{"formula": "reaction Ir(C2H4)2(Cp)* → Ir(C2H4)2* + (Cp)* on Ir(211) precovered with 5.5 H per nm²", "case": "slab area 1.82 × 10⁻¹⁴ cm² per cell", "xc": "rev-vdW-DF2", "remark": "this method missed its lab check on clean surfaces' barriers; the barrier may be far too high, as the path may not begin at the reactant's lowest pose; the clean surface was searched harder than the layer", "ΔEa,app (covered − clean), with gas-phase reference states [eV]": 3.13}
{"formula": "reaction Al(N(CH3)2)3* → Al(N(CH3)2)2* + N(CH3)2* on Al/Ni-terminated NiAl(110) precovered with 3.0 (EtCp) per nm²", "case": "slab area 1.64 × 10⁻¹⁴ cm² per cell", "xc": "rev-vdW-DF2", "remark": "this method missed its lab check on clean surfaces' barriers; the layer rearranges into a higher form than its reference, and a lower one may exist; it binds differently on the clean surface", "ΔEa,app (covered − clean), with gas-phase reference states [eV]": 3.08}
{"formula": "reaction MoH2Cp2* → MoHCp2* + H* on Si-terminated tetragonal MoSi2(112) precovered with 6.1 Cl per nm²", "case": "slab area 1.65 × 10⁻¹⁴ cm² per cell", "xc": "rev-vdW-DF2", "remark": "this method missed its lab check on clean surfaces' barriers; the surface itself rearranges; the layer rearranges into a higher form than its reference, and a lower one may exist; the search may have missed a lower arrangement of the layer; may include a further rebuilding of the surface; getting through the layer probably has a higher barrier; it binds differently on the clean surface", "ΔEa,app (covered − clean), with gas-phase reference states [eV]": 0.51}
{"formula": "the reaction CH3CH2OH* → CH2CH2OH* + H* on Mo(110) precovered with 8.9 Cl per nm²", "case": "1.12 nm² cell", "xc": "optB88-vdW//rev-vdW-DF2", "remark": "the same calculation in rev-vdW-DF2 missed its lab check on clean surfaces' barriers; the layer rearranges into a higher form than its reference, and a lower one may exist; it binds differently on the clean surface", "ΔEa,app (covered − clean), with gas-phase reference states [eV]": 1.80}
{"formula": "IrF6* → IrF5* + F* on Al/Ir-terminated IrAl(110) with 2.9 preadsorbed CH3CH(CH2)CH3 per nm²", "case": "slab area 1.02 × 10⁻¹⁴ cm² per cell", "xc": "RPBE//rev-vdW-DF2", "remark": "the clean surface's value is doubtful", "ΔEa,app (covered − clean), with gas-phase reference states [eV]": -0.39}
{"formula": "conversion of the ethyl ligand to ethylidene, Ru(C2H5)Cp(CO)2* → Ru(CH3CH)Cp(CO)2* + H*, on Ru(10-15) bearing 8.9 NH per nm²", "case": "slab area 1.69 × 10⁻¹⁴ cm² per cell", "xc": "rev-vdW-DF2", "remark": "this method missed its lab check on clean surfaces' barriers; it binds differently on the clean surface", "ΔEa,app (covered − clean), with gas-phase reference states [eV]": 1.32}
{"formula": "reaction AlH3(N(CH3)3)* → AlH2(N(CH3)3)* + H* on Al-terminated Al3Ta(110) precovered with 3.6 N(CH3)2 per nm²", "case": "slab area 1.4 × 10⁻¹⁴ cm² per cell", "xc": "optB88-vdW//rev-vdW-DF2", "remark": "the same calculation in rev-vdW-DF2 missed its lab check on clean surfaces' barriers; the layer rearranges into a higher form than its reference, and a lower one may exist; only an estimate, as no saddle converged; it binds differently on the clean surface; the clean surface's value is doubtful", "ΔEa,app (covered − clean), with gas-phase reference states [eV]": 0.75}
{"formula": "WSi2(112) surface reaction SiCl4* → SiCl3* + Cl* (tetragonal structure, Si-terminated slab, 14.5 at./nm² of preadsorbed Si)", "case": "slab area 1.24 × 10⁻¹⁴ cm² per cell", "xc": "optB88-vdW//rev-vdW-DF2", "remark": "the same calculation in rev-vdW-DF2 missed its lab check on clean surfaces' barriers; the search may have missed a lower arrangement of the layer; the saddle is mainly another motion than the bond's breaking; the clean surface's value is doubtful; it binds differently on the clean surface", "ΔEa,app (covered − clean), with gas-phase reference states [eV]": 0.00}
{"formula": "the reaction Si2H6* + Cl* → SiH3SiH2* + HCl* on Si-terminated Mo3Si(110) precovered with 8.9 Cl per nm²", "case": "1.35 nm² cell", "xc": "r2SCAN+rVV10//rev-vdW-DF2", "remark": "the same calculation in rev-vdW-DF2 missed its lab check on clean surfaces' barriers; the barrier may be too high, as the path starts above the reactants' lowest state; the surface itself rearranges; the layer rearranges into a higher form than its reference, and a lower one may exist; the clean surface was searched harder than the layer; it binds differently on the clean surface", "ΔEa,app (covered − clean), with gas-phase reference states [eV]": 4.07}
{"formula": "the reaction SiH3N(CH3)2* → N(CH3)2* + SiH3* on Si-terminated MnP-type RhSi(011) (axes b < a < c) precovered with 7.6 Cl per nm²", "case": "1.58 nm² cell", "xc": "r2SCAN+rVV10//rev-vdW-DF2", "remark": "the same calculation in rev-vdW-DF2 missed its lab check on clean surfaces' barriers", "ΔEa,app (covered − clean), with gas-phase reference states [eV]": 0.59}
{"formula": "the reaction ScCp2Cl* → Sc(cyclo[CCHCHCHCH])CpCl* + H* on Al/Sc-terminated Al3Sc(111) precovered with 10.3 Sc per nm²", "case": "2.03 nm² cell", "xc": "optB88-vdW//rev-vdW-DF2", "remark": "the same calculation in rev-vdW-DF2 missed its lab check on clean surfaces' barriers; the surface itself rearranges; it binds differently on the clean surface", "ΔEa,app (covered − clean), with gas-phase reference states [eV]": -2.40}
{"formula": "the reaction Si3H8* → SiH3SiH2SiH2* + H* on Si-terminated PtSi(011) (axes b < a < c) precovered with 4.4 PF3 per nm²", "case": "1.58 nm² cell", "xc": "optB88-vdW//rev-vdW-DF2", "remark": "the same calculation in rev-vdW-DF2 missed its lab check on clean surfaces' barriers; the layer has a lower arrangement that the search missed; the search may have missed a lower arrangement of the layer; the clean surface was searched harder than the layer; the saddle is mainly another motion than the bond's breaking; it binds differently on the clean surface", "ΔEa,app (covered − clean), with gas-phase reference states [eV]": 0.13}
{"formula": "reaction Rh(acac)(cod)* → Rh(acac)* + cod* on Rh(211) precovered with 11.2 B per nm²", "case": "1.78 nm² cell, acac: acetylacetonate, cod: 1,5-cyclooctadiene", "xc": "rev-vdW-DF2", "remark": "this method missed its lab check on clean surfaces' barriers; the barrier may be far too high, as the path may not begin at the reactant's lowest pose; the clean surface was searched harder than the layer; DFT didn't follow the whole path; it binds differently on the clean surface", "ΔEa,app (covered − clean), with gas-phase reference states [eV]": 0.61}
{"formula": "reaction SiH3N(CH3)2* → N(CH3)2* + SiH3* on Si-terminated IrSi(011) (axes b < a < c) precovered with 5.1 F per nm²", "case": "slab area 1.57 × 10⁻¹⁴ cm² per cell", "xc": "rev-vdW-DF2", "remark": "this method missed its lab check on clean surfaces' barriers; the surface itself rearranges; only an estimate, as no saddle converged; the clean surface's value is doubtful", "ΔEa,app (covered − clean), with gas-phase reference states [eV]": 0.98}
{"formula": "reaction Al(CH3)2Cl* → Al(CH3)Cl* + CH3* on Al/Co-terminated CoAl(110) precovered with 6.6 Cl per nm²", "case": "slab area 0.91 × 10⁻¹⁴ cm² per cell", "xc": "rev-vdW-DF2", "remark": "this method missed its lab check on clean surfaces' barriers; the program warned about an electronic state; the layer rearranges into a higher form than its reference, and a lower one may exist; it binds differently on the clean surface", "ΔEa,app (covered − clean), with gas-phase reference states [eV]": 1.31}
{"formula": "reaction AlI3* → AlI2* + I* on Al-terminated Al3Ti(110) precovered with 8.6 CH3 per nm²", "case": "slab area 1.4 × 10⁻¹⁴ cm² per cell", "xc": "optB88-vdW//rev-vdW-DF2", "remark": "the same calculation in rev-vdW-DF2 missed its lab check on clean surfaces' barriers; the layer has a lower arrangement that the search missed; the layer is metastable; only an estimate, as no saddle converged; it binds differently on the clean surface", "ΔEa,app (covered − clean), with gas-phase reference states [eV]": 4.56}